Simulation summary

compound; case; theory; remark; segregation energy at the most stable site, relative to an interstitial site in bulk Mo (negative = favorable segregation) [eV]
B at the Σ9 (114)[1-10] symmetric tilt grain boundary in bcc Mo; one solute atom per 0.84 nm²; RPBE; the same calculation in r2SCAN missed its lab check; -3.19